Compound  Symmetry  Theory  Elastic shear modulus [GPa]  Modulus of elasticity [GPa]
monoclinic MgO<sub>6</sub>V<sub>2</sub>  C2/c  r2SCAN meta-GGA  34  85